Computed values

- Hf4N (Pm-3m, cubic): r2SCAN meta-GGA mean atomic volume 18.2 Å^3/atom
- NbAuAl (P-6m2, hexagonal): r²SCAN+rVV10 mean atomic volume 16.7 Å^3/atom